Compound	Symmetry	Method	Result
TiTaAl	P6₃/mmc, No. 194	PET-OMAD-S (machine-learned potential)	VRH shear modulus G 64.85 GPa; Hill Young's modulus EH 167.9 GPa; single-crystal elastic constant C11 229.4 GPa; single-crystal elastic constant C12 125.7 GPa; single-crystal elastic constant C13 52.21 GPa; single-crystal elastic constant C33 305.3 GPa
ZrNbCoSi₂	I4̄m2, No. 119	WC	magnetic moment per atom 0.32 μ_B/atom
BaSiCl₆	Fm3̄m, No. 225	HSE06	calculated bandgap 4.39 eV
Fe₄Co₃	I4/mmm, No. 139	PBEsol	cell length a 2.798 angstrom; unit-cell edge length c 19.64 angstrom; ρ_calc 8.645 g/cm^3; mean distance to the closest neighbouring atom 2.423 angstrom; smallest first-neighbour distance of cobalt 2.421 angstrom; largest Co–ligand distance in the first coordination shell 2.425 angstrom